Simulation summary

TaPd2Ga in P4/mmm by WC => mean density of states in a window of roughly ±0.2 eV centred on E_F 0.632 states/eV per atom, average Fermi velocity 5.007 10⁵ m/s
ZnGa₂PbN₄ in Pmm2 by HSE12 => calculated minimum direct band gap 0.756 eV
double perovskite MgLa₂GeO₆, +2% uniaxial strain parallel to [112̄0] by r²SCAN => mean atomic volume 11.8 A^3/atom
HfPb₂O₆ in P3̄1m by PBEsol => min. optical phonon freq. at Γ (imag. as negative) 40.36 cm⁻¹